[RPBE//r2SCAN+rVV10] amorphous SiO2 with 4.1 F per nm², etch step (*O)SiF3 + CH3F(g) → *OCH3 + SiF4(g) (CH3F breaking the last Si-O back bond; once the site has reacted with 1 HF), at the Si that starts bonded to F at 1.56, F at 1.57, F at 1.57 and O at 1.61 Å, whose 1.61 Å bond breaks, 1.45 nm² cell (remark: not checked against measurements; one patch of a glass that a learned potential made; one site of one small amorphous model; the surface is metastable, as it has a lower form): adsorption energy before reaction (negative if bound) = 0.21 eV, reaction energy (from the separated reactants to the separated products) = -0.26 eV, reaction energy (from the separated reactants to the separated products, at the best site found) = -0.37 eV, reaction energy (from the separated reactants to the adsorbed products, before desorption) = -0.08 eV
[LAK on r2SCAN geometries] amorphous InGaZnO4, In atom (neighbours O at 2.08, 2.10, 2.13, 2.23 and 2.27 Å; nearest metal Ga at 3.04 Å; 2.17 Å from the defect) at an O vacancy (charge +1; the missing O was bonded to 3 In and 1 Zn; nearest metals Zn at 1.8 Å, In at 2.2 Å, In at 2.4 Å, In at 2.5 Å and Zn at 3.0 Å) (remark: not checked against measurements; a learned potential made the glass; the isotropic part lacks core polarization; this form is never the stable one in HSE06): isotropic ¹¹⁵In hyperfine coupling = 574 MHz, principal ¹¹⁵In hyperfine value (smallest in size) = 526 MHz, principal ¹¹⁵In hyperfine value (middle in size) = 532 MHz, principal ¹¹⁵In hyperfine value (largest in size) = 662 MHz
[HSE06 (relaxed in HSE06)] two H trapped at one O vacancy in amorphous In–Ga–Zn–O with an In:Ga:Zn cation ratio of 2:3:1, mean over sites, Fermi level at the conduction band minimum, against ½O2 and ½H2 (remark: a learned potential made the glass; not checked against measurements): formation energy (charge +2) = 3.06 eV, formation energy (charge 0) = 3.98 eV
[LAK + Boltzmann transport with a constant mean free path] tetragonal Pd5InSe (P4/mmm, #123), r2SCAN structure (remark: not checked against measurements): transverse orbital magnetoresistance Δρ/ρ (averaged over three axes, with field times mean free path at 100 T nm) = 1.5 %, transverse orbital magnetoresistance Δρ/ρ (averaged over three axes, with field times mean free path at 1000 T nm) = 41 %, longitudinal orbital magnetoresistance Δρ/ρ (averaged over three axes, with field times mean free path at 100 T nm) = 0.47 %, longitudinal orbital magnetoresistance Δρ/ρ (averaged over three axes, with field times mean free path at 1000 T nm) = 12 %
[DD-PBE0 on r2SCAN geometries] extra Zn atom in fluorosilicate glass (SiOF) with 7% F, charge 0, mean over cells (remark: not checked against measurements; the glass is a bond-switching model): barrier to migrate 10 Å from its lowest site = 1.27 eV
[r2SCAN on r2SCAN+rVV10 geometries] clean (110) surface of RuAl, O atom (bonded to H and C, and to Ru of the surface) of intact adsorbed acetic acid, coverage 1.00 per nm²: Bader charge of O (ground state) = -1.18 e, Bader charge of O (with the core hole, counting its charge) = -0.80 e, adsorbate's gain of Bader electrons with the core hole (which overstates the charge transfer) = 0.60
[r2SCAN-D4//ωB97X-D3(BJ)] dissociative electron attachment to gas-phase TiCl3(OCH2CF3) forming OCH2CF3⁻ and TiCl3 (remark: not checked against measurements): thermochemical threshold energy at 0 K = 1.76 eV
[HSE06 on r2SCAN geometries] a-InGaZnO (In:Ga:Zn = 3:1:1), O atom (bonded to 4 In; 2.91 Å from the defect) at an O vacancy holding one H (charge +1; as H on metal; the missing O was bonded to 1 In and 3 Zn; nearest metals Zn at 2.0 Å, Zn at 2.1 Å, Zn at 2.4 Å, In at 2.5 Å and In at 3.0 Å) (remark: such values missed their lab check; a learned potential made the glass): quadrupole coupling C_Q of ¹⁷O = 3.52 MHz
[r2SCAN+rVV10] bare TiN(100) slab, WCl5 adsorbed on a full inhibitor layer of butanethiol (bound by BuSH → C4H9S* + ½ H2; 5.6 per nm²), less one molecule per cell,, 1.78 nm² cell (remark: not checked against measurements; its electronic state is in doubt; the reference layer relaxed to a lower form): molecular adsorption energy (negative if bound) = -0.77 eV
[ωB97X-D3(BJ)] gaseous Ni(CO)2(SMe2)⁻, doublet, anion of: dicarbonyl(dimethyl sulfide)nickel (remark: more diffuse functions might bind the anion more): Hirshfeld charge on the Ni atom = -0.28 e, Hirshfeld charge on each carbonyl ligand = -0.36 e, Hirshfeld charge on the dimethyl sulfide ligand = 0.01 e, Hirshfeld spin population on the Ni atom = 0.13, Hirshfeld spin population on each carbonyl ligand = 0.37, Hirshfeld spin population on the dimethyl sulfide ligand = 0.12
[DD-RSH-CAM] beta-Si3N4 (P63/m), Ce on Si's site (remark: less sure for a partly filled d or f shell; not checked against measurements): transition level above valence band (0/-1) = 3.78 eV, transition level below conduction band (0/-1) = 3.10 eV
[RPBE//rev-vdW-DF2] reaction H2* → 2 H* on Ru(0001) precovered with 1.3 cymene per nm², 1.59 nm² cell, cymene: p-cymene (remark: not checked against measurements; an adsorbed state may be short-lived): reaction energy (each species adsorbed separately) = -0.78 eV